crystal	method	result
the gas-phase protolysis MnCp2 + HBr → MnCpBr + CpH	ωB97X-D3(BJ)	separation between the H and Br atoms of the second reactant's reacting bond 1.42 angstrom; MBO of the reacting H–Br bond in reactant 2 0.99
the gas-phase addition WOCl4 + HBr → W(OH)BrCl4	ωB97X-D3(BJ)	r(H···Br) in the product (cleaved bond) 2.76 angstrom; residual H···Br Mayer bond order in the product after cleavage of that bond 0.00; new W–Br bond length in the product 2.49 angstrom; Mayer's bond order for the new tungsten-bromine bond in the reaction product 1.00; new H–O bond length in the product 0.97 angstrom; Mayer's bond order for the new hydrogen-oxygen bond in the reaction product 0.91